Simulation summary

vitreous HfO2, reaction Hf-O + HCl → Hf-Cl + H-O of one molecule with one Hf-O bond, 3-bond average, typical sites; rev-vdW-DF2 on r²SCAN+rVV10 geometries (remark: the same calculation in r2SCAN+rVV10 missed its lab check on reaction energies; a learned potential made the glass; the search is unsure in glasses with a metal; many such bonds gave no path; at some sites the attacked bond doesn't fully break; at some sites it includes a lasting rearrangement of the glass); energy of reaction from the separated gas molecule and glass, negative when energetically favored: 1.83 eV
adsorbed N(CH3)2 on Al/Ni-terminated NiAl(110); optB88-vdW//rev-vdW-DF2 (remark: the same calculation in rev-vdW-DF2 missed its lab check); formation energy w.r.t. CH4(g) + NH3(g) + H2(g): 1.35 eV
pair of neutral Mn and Au atoms in vacuum, lowest-energy state found, ratio of the interatomic potential to the unscreened nuclear repulsion; scalar-relativistic r²SCAN (remark: not checked against measurements); screening function at an interatomic distance of 0.7 Å: 0.0183; screening function at an interatomic distance of 0.8 Å: 0.0120; screening function at an interatomic distance of 0.9 Å: 0.00808; screening function at an interatomic distance of 1 Å: 0.00552; screening function at an interatomic distance of 1.1 Å: 0.00382; screening function at an interatomic distance of 1.2 Å: 0.00268
alpha-quartz silica, complex formed by Cu in an interstitial position and an Al-for-Si substitution, charge -1, spin 1/2, about C2 symmetry, nucleus: Cu with 2 O at 2.07 Å and 1 Si at 2.30 Å, part of the defect and with the most spin; r²SCAN on HSE06 geometries (remark: not checked against measurements; this charge is never the stable one); C_Q(⁶³Cu): -29.5 MHz
amorphous Al2O3 with 7.2 OH per nm², Ti atom (bonded to 4 I, and to 2 O of the surface) of intact adsorbed TiI4, coverage 0.90 per nm²; r²SCAN ΔSCF on r²SCAN+rVV10 geometries (remark: its lab check passed, but had no case like this; one small patch, and a learned potential made the glass; the surface is metastable, as it has a lower form; partly dissociated, with a bond stretched by over 18%; its calibration, in a metal, may not carry over; a bond of the surface opens; less sure for a transition metal in a compound); Ti 2p3/2 XPS binding energy referred to the vacuum level of the surface before adsorption and calibrated to a single measured peak: 462.05 eV
zincblende Ge0.5Si0.5 (F-43m, #216), Cu in an interstitial position, ordered model, q = +1, n_def = 1×10²⁰ cm⁻³, without phonon-carrier scattering; r²SCAN + T-matrix and Boltzmann transport (remark: this method missed its lab check on dopants that give free carriers; the real, disordered material conducts heat much less well; rough, as an atom is too loosely held to be harmonic); κ_lat at room temperature with boundary scattering (L = 20 nm): 8.30 W m⁻¹ K⁻¹; κ_lat at room temperature with boundary scattering (L = 100 nm): 17.6 W m⁻¹ K⁻¹; κ_lat at room temperature with boundary scattering (L = 1000 nm): 29.7 W m⁻¹ K⁻¹
C-type yttrium oxide, B-for-O substitution; DD-RSH-CAM; B–O nearest-neighbour bond length for charge +5: 1.47 angstrom; off-centre displacement of the B atom at charge +5: 2.36 angstrom; B–O nearest-neighbour bond length for charge +4: 1.48 angstrom; off-centre displacement of the B atom at charge +4: 2.77 angstrom; B–O nearest-neighbour bond length for charge +3: 1.38 angstrom; off-centre displacement of the B atom at charge +3: 2.25 angstrom
AlN:Cr (41.7 cat%), layered hexagonal structure with the layers fixed flat, unstressed, disorder represented by a single Al28Cr20N48 quasirandom cell; r2SCAN (remark: not checked against measurements; an electronic state is unsure); a: 3.368 angstrom; lattice constant c: 4.132 angstrom
tetragonal molybdenum disilicide, Ge-for-Si substitution; r2SCAN (remark: not checked against measurements); relaxation volume: 2.5 Å^3; slope of the defect formation energy versus biaxial strain in the (001) plane (tensile positive): -49 meV/%; dE_f/dε (uniaxial stress ∥ [100], tensile ε > 0): -19 meV/%
amorphous InGaZnO4 (cooled at 3 K/ps), O atom (bonded to 1 In, 1 Ga and 1 Zn; 3.20 Å from the defect) at interstitial H (charge +1; as a hydroxyl; nearest metals Ga at 2.3 Å, Ga at 2.6 Å, In at 2.8 Å, In at 3.1 Å and In at 3.1 Å); r2SCAN (remark: such values missed their lab check; a learned potential made the glass); ¹⁷O quadrupolar coupling constant C_Q: 4.56 MHz; quadrupolar asymmetry: 0.59
gas-phase abstraction Pt(acac)2 + OH → Pt(CH3C(O)CHC(CH2)O)(acac) + H2O, acac: acetylacetonate; PBE0-D3(BJ)//ωB97X-D3(BJ) (remark: the same calculation in ωB97M-V missed its lab check on transition metals' reaction enthalpies); Δ_rH(298 K): -99.9 kJ/mol
SiH3SiH* on Si-terminated HfSi(210) (cell axes b < c < a); RPBE//rev-vdW-DF2 (remark: the same calculation in rev-vdW-DF2 missed its lab check; an adsorbate has partly split); formation energy w.r.t. SiH4(g) + H2(g): -0.45 eV
gas-phase dissociative electron attachment e⁻ + GaMe2(Me-amd) → GaMe2 + Me-amd⁻, Me-amd: N,N'-dimethylacetamidinato; ωB97M-V//ωB97X-D3(BJ) (remark: not checked against measurements); thermochemical onset at 0 K: 2.46 eV
pre-reaction complex of the gas-phase silylation NiCl2 + SiH4 → Ni(SiH3)Cl + HCl, triplet electronic state; r²SCAN-D4//ωB97X-D3(BJ) (remark: not checked against measurements); enthalpy minus the summed enthalpies of the isolated reactants, all at 298 K: -30.6 kJ/mol
O_i defect in amorphous In-Zn oxide, cation ratio In:Zn = 1:1, local structure when q = 0: peroxide unit, O–Zn/O–In = 1.96/2.13 Å for one O and 1.92/2.35 Å for the other; HSE06 (relaxed in HSE06) (remark: a learned potential made the glass; not checked against measurements, and a related check on crystals missed; one site in one model; a lower form of another sort isn't counted); U_eff: -0.65 eV
CH3 adsorbed on Al/Ir-terminated IrAl(110); optB88-vdW//rev-vdW-DF2 (remark: the same calculation in rev-vdW-DF2 missed its lab check); adsorbate binding energy (negative = attractive): -1.99 eV; formation energy w.r.t. CH4(g) + H2(g): 0.42 eV